Computed values

Compound & Space group & Functional & Result \\
\hline
NaTlTeF$_{6}$ & P-31c & r²SCAN & ab-plane effective electron mass 2.4 m₀; c-axis electron effective mass 1.6 m₀ \\
Y3In2Ga3O12 & Ia-3d & r²SCAN & V$_{zz}$(Ga) -4.88 ×10²¹ V/m²; η of the EFG at Ga 0.00; size of the Ga NMR quadrupolar coupling C$_{Q}$ 20.2 MHz; highest NQR transition frequency for Ga 10.1 MHz; V$_{zz}$(O) 5.61 ×10²¹ V/m²; η of the EFG at O 0.55 \\
Li$_{2}$Mo$_{4}$O$_{13}$ & P-1 & HSE06 & calculated energy band gap 3.6 eV \\
RhAu$_{5}$ & Amm2 & r²SCAN & net magnetization 0.0 Bohr magnetons per atom \\
V$_{2}$MoSe$_{4}$S$_{2}$ & P3m1 & r2SCAN+rVV10 & avg. Bader vol. (V) 9.7 Å³; avg. Bader vol. (Mo) 12.9 Å³; avg. Bader vol. (Se) 25.8 Å³; avg. Bader vol. (S) 23.3 Å³ \\
Ba$_{2}$HfTiN$_{4}$ & P4mm & r²SCAN & 5p orbital population per Ba atom (occupied states) 5.9; occupied Ba 5p band center relative to the valence band maximum -12.24 eV; 5d orbital population per Hf atom (occupied states) 2.2; occupied Hf 5d band center relative to the valence band maximum -2.76 eV; 3d orbital population per Ti atom (occupied states) 2.3; occupied Ti 3d band center relative to the valence band maximum -2.56 eV \\
In2Ga9Sn & P4/mmm & r²SCAN & 5s orbital population per In atom (occupied states) 1.1; centroid of the occupied In 5s PDOS (E$_{F}$ = 0) -4.84 eV; 5p orbital population per In atom (occupied states) 1.7; centroid of the occupied In 5p PDOS (E$_{F}$ = 0) -4.61 eV; 4s orbital population per Ga atom (occupied states) 1.3; centroid of the occupied Ga 4s PDOS (E$_{F}$ = 0) -5.01 eV \\
Co$_{3}$NbO$_{8}$ & P1 & r2SCAN+U & m$_{h}$* (10° from a) 3.9 m₀; effective mass of holes at 10° to the ac-plane normal 6.4 m₀; valence-band hole effective mass at an angle of 11° to c 11 m₀ \\
K$_{2}$CdPt$_{2}$O$_{6}$ & C2/m & r²SCAN & energy above the ground-state hull 0.0 meV atom⁻¹; cohesive energy per atom 3.96 eV atom⁻¹; crystal density 6.98 g/cm³; formation energy E$_{f}$ calculated with spin–orbit coupling (SOC) -1.146 eV atom⁻¹ \\
CeNiBr$_{6}$ & P-31m & r2SCAN+U+rVV10 & Curie-Weiss temperature θ$_{CW}$ -1.6 K \\
Cs$_{2}$RbScBi$_{2}$ & Ibam & r2SCAN+rVV10 & energy offset between the first and second valence bands 0.45 eV \\
C$_{10}$H$_{8}$AgCuN$_{5}$O$_{8}$ & P-1 & r2SCAN+rVV10 & net magnetization 0.0 Bohr magnetons per atom \\
SrAg$_{4}$In$_{2}$Al & R-3m & r²SCAN & absorptive part of the interband relative permittivity at 3 eV 8.9; absorptive part of the interband relative permittivity at 5 eV 2.5 \\
LaCe$_{2}$Cu$_{4}$Si$_{4}$ & Immm & r²SCAN & 4f orbital population per Ce atom (occupied states) 1.1; centroid of the occupied Ce 4f PDOS (E$_{F}$ = 0) -0.34 eV; 3d orbital population per Cu atom (occupied states) 9.7; centroid of the occupied Cu 3d PDOS (E$_{F}$ = 0) -3.51 eV; 3p orbital population per Si atom (occupied states) 3.2; centroid of the occupied Si 3p PDOS (E$_{F}$ = 0) -2.66 eV \\
FeCoIr2Be2Si2 & P-4m2 & r²SCAN & calculated E$_{g}$^SOC 0.00 eV \\
RbC$_{6}$HO$_{4}$Cl$_{2}$·2H$_{2}$O & P2$_{1}$/c & r2SCAN + SOC & magnitude of the valence-band spin splitting 0.00 meV; k-linear spin-splitting coefficient of the valence band 0.00 eV Å; CB spin splitting 0.00 meV; k-linear conduction-band spin-splitting coefficient 0.00 eV Å \\